DFT results

Compound; Space group; Functional; Shear elastic modulus [GPa]; Tensile modulus [GPa]
CaGeTe2; R-3m; r²SCAN+rVV10; 31; 77